First-principles data

* Sc4Ag3Ga [#123]: Meep, on r2SCAN WGP ER (λ = 248 nm) 28.5 dB, wire-grid transmittance T at λ = 248 nm 44 %
* Ta3FeRu2 [#65]: Meep, on r2SCAN WGP ER (λ = 248 nm) 34.5 dB, wire-grid transmittance T at λ = 248 nm 48 %
* ZrCu4Ag [F-43m]: Meep, on r2SCAN WGP ER (λ = 248 nm) 28.3 dB, wire-grid transmittance T at λ = 248 nm 45 %
* NiFeNbO4F2 [#6]: Meep, on r2SCAN+U with the gap of HSE06 WGP ER (λ = 248 nm) 17.3 dB, wire-grid transmittance T at λ = 248 nm 57 %
* 1T-TiSe2 [P-3m1]: Meep, on r2SCAN WGP ER (λ = 248 nm) 25.0 dB, wire-grid transmittance T at λ = 248 nm 46 %
* Sr3Cu4As4 [#164]: Meep, on r2SCAN WGP ER (λ = 248 nm) 26.9 dB, wire-grid transmittance T at λ = 248 nm 44 %
* Sc6FeTe2 [P-62m]: Meep, on r2SCAN WGP ER (λ = 248 nm) 29.1 dB, wire-grid transmittance T at λ = 248 nm 44 %
* SrAgAs [#194], gap: own, wavelength: 248, period: 100, width: 30, height: 150: Meep, on r2SCAN with the gap of ABINIT's r2SCAN WGP ER (λ = 248 nm) 23.8 dB, wire-grid transmittance T at λ = 248 nm 44 %
* V2FeB2 [#127]: Meep, on r2SCAN WGP ER (λ = 248 nm) 31.5 dB, wire-grid transmittance T at λ = 248 nm 47 %
* SmPdHg [#189]: Meep, on r2SCAN+rVV10 WGP ER (λ = 248 nm) 20.3 dB, wire-grid transmittance T at λ = 248 nm 43 %
* NbCoSn [#216]: Meep, on r2SCAN with the gap of HSE06 WGP ER (λ = 248 nm) 30.7 dB, wire-grid transmittance T at λ = 248 nm 48 %
* Na3Cu2FeO6 [#12]: Meep, on r2SCAN+U with the gap of HSE06 WGP ER (λ = 248 nm) 14.0 dB, wire-grid transmittance T at λ = 248 nm 42 %
* Ba2PdSi3 [Fmmm]: Meep, on r2SCAN WGP ER (λ = 248 nm) 23.3 dB, wire-grid transmittance T at λ = 248 nm 44 %
* Fe3Pt4Ga [#47]: Meep, on r2SCAN WGP ER (λ = 248 nm) 24.2 dB, wire-grid transmittance T at λ = 248 nm 45 %
* InSb4Te7 [#164]: Meep, on r2SCAN+rVV10 WGP ER (λ = 248 nm) 11.2 dB, wire-grid transmittance T at λ = 248 nm 38 %
* AuCu3-type ScIn3: Meep, on r2SCAN+rVV10 WGP ER (λ = 248 nm) 25.0 dB, wire-grid transmittance T at λ = 248 nm 57 %